Computed values

| compound | symmetry | case | theory | remark | lowest optical phonon at the zone centre (negative if imaginary) [cm⁻¹] |
|---|---|---|---|---|---|
| Cu₃Pd₃Sb₂ | I4̄m2 | - | MACE-MPA-0 (machine-learned potential) | - | 64.79 |
| Al2Cu | P-3m1 | +0.5% uniaxial strain along [1-100] | PET-MAD-S 1.6 (machine-learned potential) | - | 156.5 |
| ordered W₀.₅Mo₀.₅S₂ | P6̄m2 | +1% uniaxial strain along [11-20] | PBE+D3(BJ) | - | 33.05 |
| CdHgSe2 | P-4m2 | +1% biaxial strain in the (001) plane | r²SCAN | doubtful: differences from other cells or methods may come from unequal k-meshes, smearings or other settings | 25.97 |
| Fe₄PbSi₃ | R3 | - | MACE-MPA-0 (machine-learned potential) | - | 105.6 |
| trigonal Te | P3121 | -2% biaxial strain in the (0001) plane | GGA-PBEsol | - | 78.78 |
| beta-Y2Si2O7 | C2/m | +1% uniaxial strain along [010] | MACE-MPA-0 (machine-learned potential) | - | 111.1 |
| Ge2Si | P3m1 | - | GFN1-xTB (tight binding) | - | 53.75 |
| WSSe | - | sheet, +2% biaxial strain in its plane | GGA-PBE | - | 193.9 |
| AgGa₂As₂ | Cmmm | - | PET-OMat-S (machine-learned potential) | - | -42.41 |
| MoNi | P4/mmm | - | GGA-PBEsol | - | 184.4 |
| GdPtHgMg | F4̄3m | - | PET-OMat-S (machine-learned potential) | - | 42.18 |
| ordered Si₀.₅Ge₀.₅ | Pmm2 | - | GFN1-xTB (tight binding) | - | 67.53 |
| VWO5 | Pmma | - | PET-OMat-S (machine-learned potential) | - | -453.4 |
| cubic SrTiO3 | Pm-3m | +0.8% uniaxial strain along [111] | GGA-PBEsol | doubtful | -92.43 |
| CuAlTe₂ | P3m1 | -2% biaxial strain in the (0001) plane | AM05 | - | 36.45 |